Relaxed structures from a DFT study of an Al vacancy near the interface of Al2O3 on Al0.25Ga0.75N(0001)

They can include metastable forms and reference structures, such as a clean host or a free molecule. Learned potentials proposed many of the starting structures, and made any amorphous part.

A periodic cell (Al70Ga56H4N75O79, charge -3), relaxed in HSE06:
284
Lattice="11.4785 0 0 -0.4415 11.47 0 -0.3357 -0.4538 23.5157" pbc="T T T"
N 3.506 0.896 0.004
N 5.595 3.19 0.037
N 0.814 10.105 0.049
N 2.543 4.007 0.11
N 10.965 4.81 0.096
N 7.867 5.503 0.077
N 0.369 1.692 0.185
N 8.741 2.404 0.155
N 4.731 6.303 0.184
N 6.937 8.604 0.186
N 6.547 0.171 0.31
N 1.751 7.091 0.267
N 10.054 7.86 0.325
N 3.963 9.342 0.252
N 9.124 10.937 0.304
Al 5.184 1.463 0.723
Ga 2.195 2.187 0.713
Ga 10.493 3.022 0.742
Ga 7.369 3.726 0.693
Ga 2.577 10.634 0.749
Ga 4.329 4.479 0.754
Ga 1.232 5.261 0.791
Ga 9.595 6.011 0.806
Ga 6.552 6.77 0.775
Al 3.503 7.58 0.831
Ga 0.371 8.363 0.84
Ga 10.964 11.348 0.796
Al 8.294 0.724 0.875
Ga 8.68 9.108 0.891
Al 5.678 9.842 0.861
N 8.241 0.676 2.745
N 5.17 1.387 2.655
N 2.153 2.16 2.681
N 10.515 2.966 2.69
N 7.398 3.719 2.678
N 4.316 4.482 2.705
N 1.238 5.292 2.736
N 6.525 6.79 2.721
N 3.401 7.55 2.71
N 5.663 9.884 2.735
N 2.55 10.662 2.7
N 10.946 11.364 2.732
N 9.614 6.007 2.753
N 0.394 8.301 2.773
N 8.725 9.087 2.8
Al 6.502 0.175 3.332
Al 3.44 0.921 3.33
Ga 0.363 1.69 3.349
Ga 5.635 3.185 3.318
Ga 2.548 3.966 3.337
Ga 4.753 6.272 3.344
Ga 3.866 9.357 3.337
Ga 8.735 2.466 3.352
Ga 10.95 4.739 3.379
Ga 7.832 5.495 3.357
Al 1.681 7.033 3.355
Ga 10.068 7.8 3.378
Ga 6.954 8.569 3.402
Ga 0.809 10.109 3.391
Ga 9.161 10.882 3.394
N 6.515 0.158 5.215
N 3.395 0.871 5.229
N 1.651 7.003 5.231
N 0.298 1.702 5.289
N 8.771 2.454 5.298
N 5.634 3.188 5.26
N 2.533 3.951 5.274
N 10.913 4.683 5.324
N 7.8 5.519 5.299
N 4.789 6.284 5.284
N 10.021 7.814 5.313
N 6.981 8.533 5.336
N 3.832 9.361 5.267
N 0.817 10.102 5.319
N 9.157 10.814 5.33
Ga 8.27 0.655 5.934
Ga 5.164 1.398 5.904
Ga 2.087 2.162 5.948
Al 10.49 2.933 5.947
Ga 7.4 3.708 5.923
Ga 4.308 4.476 5.893
Ga 1.212 5.23 5.948
Ga 9.593 6.003 5.929
Al 6.517 6.78 5.912
Ga 3.411 7.551 5.894
Ga 0.342 8.294 5.927
Al 8.723 9.059 5.935
Ga 5.623 9.847 5.907
Al 2.546 10.603 5.931
Ga 11.379 -0.107 5.96
N 5.15 1.398 7.825
N 10.465 2.875 7.845
N 4.249 4.445 7.814
N 6.511 6.769 7.786
N 3.398 7.558 7.804
N 0.334 8.249 7.839
N 8.737 9.06 7.816
N 5.583 9.844 7.82
N 2.565 10.555 7.799
N -0.084 -0.082 7.883
N 8.261 0.675 7.877
N 2.028 2.186 7.89
N 7.414 3.665 7.859
N 1.224 5.183 7.901
N 9.592 5.974 7.857
Ga 4.719 6.268 8.414
Ga 6.469 0.145 8.516
Al 0.306 1.647 8.521
Al 8.718 2.415 8.472
Ga 5.599 3.177 8.451
Al 2.543 3.923 8.473
Ga 10.887 4.683 8.511
Ga 7.813 5.485 8.48
Ga 1.665 7.014 8.515
Ga 10.055 7.762 8.514
Ga 6.931 8.587 8.453
Al 3.847 9.305 8.49
Ga 9.179 10.85 8.502
Ga 3.379 0.85 8.569
Ga 0.816 10.04 8.551
N 4.736 6.183 10.303
N 4.021 9.137 10.257
N 3.382 1.012 10.429
N 8.732 2.433 10.354
N 5.602 3.217 10.372
N 2.591 3.974 10.364
N 7.775 5.487 10.422
N 10.019 7.678 10.448
N 6.95 8.637 10.375
N 0.628 9.92 10.381
N 9.135 10.855 10.438
N 6.425 0.146 10.478
N 0.248 1.638 10.454
N 10.837 4.647 10.48
N 1.657 6.969 10.476
Al 4.346 4.494 10.948
Ga 1.199 5.166 10.907
Ga 6.434 6.82 10.919
Ga 5.064 1.465 11.028
Ga 2.058 2.173 10.976
Al 10.423 2.875 11.032
Ga 7.359 3.678 10.956
Ga 3.473 7.541 11.005
Ga 8.735 9.052 10.968
Al 5.521 9.82 10.962
Ga 8.226 0.638 11.061
Ga 0.325 8.239 11.11
Ga -0.509 11.19 11.066
Ga 9.497 5.966 11.165
H 8.28 0.711 12.61
O 4.738 4.703 12.657
O 1.1 4.914 12.749
O 6.485 7.247 12.708
O 5.277 9.804 12.736
O 7.297 3.343 12.801
O 3.79 7.284 12.836
O 8.942 8.862 12.809
O 4.696 2.01 12.942
O 1.835 2.331 12.909
O 10.382 2.923 12.874
O -0.348 10.461 12.884
O 8.952 6.074 13.025
O 0.168 7.778 13.032
O 3.03 -0.247 13.451
Al 8.015 7.56 13.516
Al 0.553 3.419 13.614
Al 5.596 3.428 13.682
Al 5.188 8.144 13.68
Al 3.174 1.548 13.76
Al 8.737 2.84 13.761
Al 0.829 6.319 13.791
Al 10.423 9.01 13.896
Al 4.231 10.639 13.863
Al 4.004 5.78 13.951
Al 0.924 10.867 14.022
O 8.665 1.291 14.696
O -0.399 5.433 14.686
O 2.35 6.14 14.721
O 6.94 8.508 14.737
O 0.452 0.702 14.793
Al 9.312 5.717 14.802
O 5.367 0.427 14.891
O 4.364 4.172 14.923
O 4.21 9.248 14.896
O 5.072 6.785 14.965
O 9.571 7.616 15.014
O 6.629 2.896 15.148
O 9.006 3.958 15.06
O 0.726 9.528 15.133
O 9.452 10.194 15.077
Al 10.192 0.447 15.223
Al 6.962 1.089 15.44
O 0.796 3.319 15.369
O 2.868 1.302 15.495
O 7.516 5.855 15.524
Al 7.988 9.513 15.777
Al 6.482 7.23 16.009
Al 1.03 1.717 16.247
Al 7.514 4.131 16.204
Al -0.104 4.728 16.33
O 7.182 10.958 16.331
Al 4.431 0.933 16.454
Al 2.317 6.376 16.462
Al 4.019 9.065 16.595
O 10.622 1.281 16.686
Al 4.445 4.093 16.652
O 2.509 8.116 16.794
Al 0.979 9.096 16.794
O 9.695 5.719 16.897
Al 9.621 7.492 16.945
O 0.728 6.115 16.984
O 7.971 8.203 16.994
O 6.156 1.323 17.078
O 3.991 2.521 17.289
O 5.307 7.978 17.252
O 10.802 8.796 17.318
O 3.935 10.719 17.32
O 6.026 4.551 17.351
O 3.304 5.26 17.41
O -0.233 3.54 17.618
O 8.537 3.62 17.662
Al 9.81 2.363 17.812
Al 7.216 0.259 17.878
O 1.637 1.334 17.962
O 1.583 9.832 18.366
O 8.631 1.04 18.458
Al 9.112 5.135 18.556
Al 3.354 2.322 18.897
O 9.77 7.214 18.926
Al 5.08 7.61 18.961
Al 10.29 9.192 19.002
Al 1.544 -0.05 19.08
O 5.949 10.722 19.081
Al 5.94 4.59 19.154
Al 4.124 10.617 19.206
O -0.601 10.924 19.183
Al 0.295 3.391 19.324
O 2.136 3.63 19.273
Al 2.932 5.281 19.277
O 3.77 8.775 19.285
O 8.712 10.027 19.26
O 4.679 5.962 19.423
O 1.699 6.612 19.418
Al 9.887 0.407 19.529
O 3.465 0.579 19.505
O 10.615 2.053 19.453
Al 1.971 8.413 19.536
O 4.849 3.241 19.648
O 10.631 4.872 19.608
O 7.602 5.108 19.623
Al -0.167 6.615 19.713
Al 7.132 9.607 19.721
O 6.517 8.02 19.82
O 0.163 8.482 19.993
O 1.615 -0.314 21.007
O 6.738 2.004 21.245
O 0.557 3.526 21.228
O 3.047 5.073 21.206
O 4.028 10.563 21.202
O 9.293 0.551 21.257
O 3.418 2.225 21.443
O 2.086 8.633 21.357
Al 3.212 0.399 21.531
Al 5.26 2.873 21.466
O 8.954 3.768 21.503
O 5.841 4.714 21.451
Al 7.633 5.061 21.547
O 10.862 6.338 21.493
O 7.235 9.693 21.497
O 8.039 6.863 21.623
O 4.847 7.596 21.615
O 10.03 9.221 21.626
Al 0.498 9.546 21.612
Al 2.249 3.574 21.738
Al 10.611 4.496 21.672
Al 8.355 2.051 21.781
Al 4.495 5.844 21.821
Al 6.643 8.009 21.762
Al 3.702 8.959 21.905
Al 9.649 7.488 22.016
Al 8.753 10.418 21.997
H 0.03 1.222 22.682
H 6.236 -0.306 22.802
H 1.376 6.657 22.765

A periodic cell (Al70Ga56H4N75O79, charge -3), relaxed in HSE06:
284
Lattice="11.4785 0 0 -0.4415 11.47 0 -0.3357 -0.4538 23.5157" pbc="T T T"
N 3.548 0.88 0.016
N 5.618 3.165 0.041
N 11 4.772 0.048
N 2.574 3.986 0.075
N 7.894 5.476 0.073
N 0.84 10.073 0.076
N 0.402 1.664 0.183
N 8.769 2.381 0.152
N 4.769 6.283 0.216
N 6.971 8.579 0.189
N 6.577 0.149 0.316
N 1.782 7.069 0.266
N 10.093 7.819 0.293
N 3.993 9.316 0.274
N 9.156 10.908 0.305
Al 5.218 1.446 0.731
Ga 2.228 2.177 0.693
Ga 10.527 3.002 0.718
Ga 7.393 3.703 0.681
Ga 4.348 4.456 0.744
Ga 1.259 5.232 0.754
Ga 9.636 5.973 0.769
Ga 6.59 6.749 0.778
Al 3.53 7.558 0.841
Ga 0.397 8.33 0.839
Ga 2.609 10.617 0.752
Ga 10.993 11.329 0.794
Al 8.325 0.7 0.866
Ga 8.723 9.072 0.871
Al 5.712 9.821 0.863
N 8.268 0.667 2.741
N 5.198 1.381 2.667
N 2.183 2.158 2.677
N 10.546 2.959 2.677
N 7.422 3.713 2.676
N 4.34 4.476 2.709
N 1.266 5.287 2.719
N 9.644 6.001 2.73
N 6.557 6.788 2.724
N 3.427 7.549 2.721
N 5.692 9.881 2.744
N 2.58 10.662 2.708
N 10.976 11.361 2.736
N 0.42 8.296 2.773
N 8.76 9.076 2.787
Al 6.529 0.174 3.334
Al 3.466 0.921 3.332
Ga 0.395 1.69 3.338
Ga 8.764 2.462 3.328
Ga 5.661 3.181 3.313
Ga 2.57 3.963 3.327
Ga 7.866 5.493 3.338
Ga 4.783 6.272 3.332
Al 1.706 7.029 3.344
Ga 3.893 9.357 3.339
Ga 10.977 4.737 3.352
Ga 10.097 7.792 3.366
Ga 6.99 8.567 3.392
Ga 0.84 10.104 3.386
Ga 9.19 10.873 3.375
N 6.535 0.177 5.226
N 3.418 0.886 5.245
N 1.677 7.023 5.226
N 0.331 1.718 5.293
N 8.797 2.466 5.278
N 5.656 3.197 5.265
N 2.553 3.963 5.277
N 10.934 4.702 5.303
N 7.828 5.539 5.284
N 4.816 6.309 5.277
N 10.049 7.83 5.307
N 7.013 8.552 5.331
N 3.853 9.38 5.279
N 0.85 10.115 5.322
N 9.184 10.825 5.316
Ga -0.076 -0.099 5.939
Ga 8.304 0.67 5.913
Ga 5.181 1.412 5.917
Al 10.511 2.957 5.916
Ga 7.432 3.729 5.89
Ga 4.333 4.506 5.862
Ga 1.226 5.256 5.92
Ga 9.617 6.024 5.913
Al 6.546 6.801 5.899
Ga 3.435 7.569 5.891
Ga 0.367 8.311 5.925
Al 8.753 9.076 5.931
Ga 5.651 9.856 5.898
Al 2.57 10.622 5.947
Ga 2.116 2.175 5.955
N 10.477 2.918 7.812
N 7.442 3.709 7.825
N 4.274 4.502 7.784
N 9.616 6.014 7.844
N 6.541 6.809 7.778
N 3.42 7.597 7.81
N 0.358 8.289 7.843
N 8.767 9.095 7.817
N 5.608 9.867 7.814
N 2.586 10.597 7.838
N -0.061 -0.061 7.861
N 8.295 0.704 7.859
N 5.153 1.428 7.87
N 2.063 2.216 7.938
N 1.232 5.235 7.87
Al 8.731 2.455 8.439
Ga 5.632 3.246 8.39
Al 2.564 4.011 8.409
Ga 4.754 6.318 8.409
Ga 6.517 0.159 8.481
Al 0.286 1.673 8.469
Ga 10.904 4.724 8.491
Ga 7.842 5.527 8.468
Ga 1.685 7.055 8.521
Ga 10.081 7.794 8.52
Ga 6.966 8.623 8.456
Al 3.879 9.335 8.501
Ga 9.214 10.88 8.508
Ga 3.394 0.864 8.623
Ga 0.816 10.072 8.571
N 8.719 2.487 10.316
N 5.632 3.325 10.3
N 2.605 4.104 10.29
N 4.777 6.251 10.302
N 4.045 9.204 10.276
N 6.484 0.174 10.437
N 0.208 1.69 10.378
N 7.808 5.548 10.411
N 6.987 8.701 10.38
N 0.661 9.982 10.409
N 9.189 10.905 10.448
N 10.848 4.699 10.455
N 1.68 7.026 10.488
N 10.058 7.729 10.454
N 3.398 1.131 10.588
Ga 1.939 2.386 10.733
Ga 5.264 1.571 10.9
Al 4.362 4.567 10.923
Ga 1.186 5.242 10.931
Ga 6.478 6.883 10.933
Ga 8.284 0.687 11.043
Al 10.397 2.935 10.994
Ga 7.382 3.756 10.95
Ga 3.5 7.595 11.019
Ga 8.78 9.103 10.987
Al 5.554 9.865 10.992
Ga 9.521 6.024 11.182
Ga 0.361 8.3 11.158
Ga -0.465 11.232 11.164
Al 3.24 1.194 12.495
H 8.314 0.787 12.59
O 4.669 4.668 12.647
O 1.852 2.252 12.687
O 6.565 7.33 12.708
O 4.837 1.904 12.776
O 10.336 2.938 12.813
O 7.252 3.373 12.775
O 1.054 4.855 12.754
O 3.835 7.294 12.831
O 9.044 8.945 12.82
O 5.274 9.879 12.767
O 8.979 6.122 13.028
O -0.219 10.612 12.976
O 0.217 7.811 13.057
O 3.012 -0.25 13.438
Al 0.577 3.227 13.535
Al 8.11 7.653 13.55
Al 8.684 2.845 13.729
Al 5.512 3.383 13.676
Al 5.226 8.158 13.69
Al 0.81 6.29 13.794
Al 10.547 9.159 13.941
Al 4.194 10.651 13.929
Al 3.99 5.778 13.973
Al 1.39 -0.237 14.339
O 0.14 1.082 14.55
O 8.52 1.323 14.71
O 2.334 6.167 14.731
O -0.417 5.542 14.764
Al 9.297 5.734 14.828
O 6.934 8.532 14.75
O 4.328 4.159 14.921
O 5.098 6.78 14.937
O 4.204 9.23 14.908
O 5.14 0.491 14.976
O 8.973 3.965 15.02
O 9.512 7.651 15.036
O 6.556 2.894 15.132
O 9.392 10.244 15.08
Al 10.037 0.499 15.167
O 0.585 9.704 15.194
O 0.858 3.411 15.266
Al 6.775 1.114 15.495
O 7.509 5.847 15.587
Al 7.951 9.545 15.809
O 2.237 0.701 15.918
Al 6.48 7.233 16.011
Al 0.753 1.849 16.182
Al 7.475 4.111 16.186
Al -0.09 4.708 16.327
O 7.047 10.967 16.304
Al 4.14 0.81 16.515
Al 2.274 6.377 16.486
Al 3.982 9.006 16.601
O 10.574 1.123 16.724
Al 4.368 4.009 16.654
O 2.416 8.145 16.776
Al 0.949 9.235 16.839
O 9.706 5.695 16.91
Al 9.596 7.49 16.971
O 7.946 8.227 17.023
O 5.986 1.316 17.137
O 0.743 6.005 17.116
O 3.715 2.443 17.248
O 5.277 7.931 17.249
O 5.982 4.43 17.334
O 3.906 10.623 17.349
O 3.335 5.291 17.387
O 10.802 8.784 17.357
O -0.1 3.296 17.472
O 8.555 3.583 17.61
Al 9.738 2.278 17.812
Al 7.091 0.247 17.874
O 8.552 0.96 18.424
O 1.573 9.879 18.443
Al 9.132 5.081 18.555
O 1.513 1.588 18.784
O 9.78 7.172 18.935
Al 3.293 2.298 19.017
Al 5.095 7.572 18.965
Al 5.946 4.532 19.123
Al 10.303 9.154 19.055
O 5.938 10.653 19.086
Al 4.133 10.544 19.223
Al 1.521 -0.074 19.31
Al 0.452 3.068 19.253
O 2.215 3.76 19.348
Al 2.969 5.336 19.269
O 3.77 8.718 19.302
O 8.719 9.984 19.264
O -0.618 10.897 19.288
O 10.446 2.05 19.444
O 4.721 5.922 19.417
O 1.743 6.632 19.416
Al 9.824 0.357 19.521
O 3.558 0.503 19.535
O 10.694 4.762 19.501
O 4.883 3.18 19.623
O 7.608 5.051 19.599
Al -0.123 6.516 19.624
Al 1.971 8.407 19.565
Al 7.141 9.565 19.716
O 6.533 7.976 19.817
O 0.179 8.438 20.017
O 1.663 -0.381 21.12
O 0.57 3.364 21.199
O 4.072 10.498 21.247
O 9.277 0.5 21.261
O 6.751 1.956 21.254
O 3.063 5.111 21.257
O 3.441 2.201 21.403
Al 5.282 2.841 21.445
O 10.878 6.242 21.419
O 2.105 8.582 21.392
Al 3.282 0.358 21.547
O 8.962 3.728 21.482
O 5.857 4.672 21.461
Al 7.65 5.019 21.531
O 7.255 9.649 21.495
Al 10.648 4.401 21.558
O 8.06 6.816 21.611
O 4.88 7.557 21.632
O 10.049 9.166 21.634
Al 2.265 3.571 21.665
Al 0.517 9.477 21.655
Al 8.373 2.014 21.77
Al 6.671 7.97 21.76
Al 4.528 5.813 21.857
Al 3.725 8.906 21.928
Al 9.691 7.412 21.971
Al 8.773 10.368 21.995
H 0.071 1.201 22.679
H 6.254 -0.329 22.808
H 1.427 6.641 22.762
